Simulation summary

| Crystal | Method | Result |
|---|---|---|
| cubic ZrO2(111)/GeSb2Te4(0001) interface | r2SCAN+rVV10 | work per unit area to separate the interface into two free surfaces 0.359 J/m2; closest atomic contact across the interface 2.96 Å; interfacial dipole 0.209 eV |
| Na(110)/Ta2N(11-2-1) interface | r2SCAN+rVV10 | work per unit area to separate the interface into two free surfaces 1.12 J/m2; closest atomic contact across the interface 2.53 Å; work function of Na minus that of Ta2N -1.45 eV |
| ScPd3(100)/Ir3Si(101) interface | r2SCAN+rVV10 | work per unit area to separate the interface into two free surfaces 4.16 J/m2; closest atomic contact across the interface 2.46 Å; work function of ScPd3 minus that of Ir3Si -0.866 eV |
| P-3m1 Pr2O2S(0001) on I-42d CuGaSe2(101) | r2SCAN+rVV10 | work per unit area to separate the interface into two free surfaces 0.473 J/m2; closest atomic contact across the interface 1.94 Å; interfacial dipole -1.03 eV |
| AlN(0001)B/hexagonal MoTe2(0001) interface, fit 2 | r2SCAN+rVV10 | work per unit area to separate the interface into two free surfaces 0.844 J/m2; closest atomic contact across the interface 2.67 Å; interfacial dipole 0.0744 eV |
| KMgH3(110)/CaTiO3(001) interface | r2SCAN+rVV10 | work per unit area to separate the interface into two free surfaces 1.97 J/m2; closest atomic contact across the interface 1.98 Å; interfacial dipole -0.0642 eV |
| W5Si3(110)/Ni3C(01-12) interface | r2SCAN+rVV10 | work per unit area to separate the interface into two free surfaces 4.78 J/m2; closest atomic contact across the interface 2.18 Å; work function of W5Si3 minus that of Ni3C 0.0576 eV |
| P-3m1 Ni2In3(01-11) on Pm-3m FeCo(110) | r2SCAN+rVV10 | work per unit area to separate the interface into two free surfaces 2.77 J/m2; closest atomic contact across the interface 2.32 Å; work function of Ni2In3 minus that of FeCo -0.709 eV |
| BaO2(110)/AgCd2GaS4(110) interface | r2SCAN+rVV10 | work per unit area to separate the interface into two free surfaces 0.521 J/m2; closest atomic contact across the interface 2.24 Å; interfacial dipole -2.05 eV |
| F-43m TiPtSn(110) on F-43m NbFeSb(110) | r2SCAN+rVV10 | work per unit area to separate the interface into two free surfaces 4.34 J/m2; closest atomic contact across the interface 2.57 Å; interfacial dipole 0.640 eV |
| CuBS2(110)/MoSe2(0001) interface | r2SCAN+rVV10 | work per unit area to separate the interface into two free surfaces 0.277 J/m2; closest atomic contact across the interface 3.34 Å; interfacial dipole -0.0820 eV |
| Pnma PbCl2(101) on P63/mmc MoTe2(0001) | r2SCAN+rVV10 | work per unit area to separate the interface into two free surfaces 0.264 J/m2; closest atomic contact across the interface 3.40 Å; interfacial dipole 0.333 eV |